First-principles data

Within r2SCAN, Nb6Pt5Rh (space group Immm, No. 71) is found to have a Fermi-level DOS projected onto Nb 4d orbitals (per eV per Nb atom) of 0.74, a Fermi-level DOS projected onto Rh 4d orbitals (per eV per Rh atom) of 0.38 and a Fermi-level DOS projected onto Pt 5d orbitals (per eV per Pt atom) of 0.24.

Cr3Mg2ScSe8 (space group R-3m, No. 166) was studied in r2SCAN, where its electron effective mass in the ab plane equals 0.98 m_e and its electron effective mass along the c axis equals 6.7 m_e.

Ag6Al2Y (space group P4/mmm, No. 123) was studied in r2SCAN, where its atomic volume equals 18.8 Å3/atom.

Within r2SCAN, anti-K2NiF4-type As2Ca4O is found to have an electron effective mass in the ab plane of 0.24 m_e and an electron effective mass along the c axis of 1.1 m_e.

Ac2BrNO (space group I-4m2, No. 119) was studied in r²SCAN+rVV10, where its energy separation ΔE to the next valence band equals 1.13 eV.

Within r2SCAN, Ni2Zn5 (space group P4/mbm, No. 127) is found to have an E_f of -0.17 eV atom⁻¹.

Within HSE06, K2SmYS4 (space group P2/m) (remark: 4f levels left out) is found to have a computed min. direct gap of 3.20 eV.

monoclinic ILi6PS5 was studied in r2SCAN, where its electron effective mass m_e* along the b direction equals 0.45 m_e and its conduction-band effective mass normal to that direction equals 0.46 m_e.

Hf2Pt3Zn2 (space group C2/m) was studied in r2SCAN, where its unscreened Drude plasma frequency ħω_p equals 3.37 eV, its minimum principal-axis bare plasma energy ħω_p,min equals 3.10 eV, its energy of the lowest-lying plasmon equals 12.42 eV, its solar-weighted absorptance of an optically thick sample equals 45 %, its light transmittance τ_v of a 10 nm layer equals 28 % and its hyperbolic bandwidth equals 0.00 eV.

Within r2SCAN, AgGeLaSr (space group F-43m, No. 216) is found to have an avg. Bader charge (Sr) of 1.31 e, an avg. Bader charge (La) of 1.41 e, an avg. Bader charge (Ag) of -1.02 e and an avg. Bader charge (Ge) of -1.70 e.

Within HSE06, Cu2FeSbO6 (space group P1) is found to have a maximum absolute site-projected moment within Fe spheres of 3.99 μB, a maximum absolute site-projected moment within Cu spheres of 0.76 μB and a maximum absolute site-projected moment within O spheres of 0.18 μB.

Within r2SCAN, CuO8P2Ti (space group P1, No. 1) is found to have an atomic volume of 12.0 Å3/atom.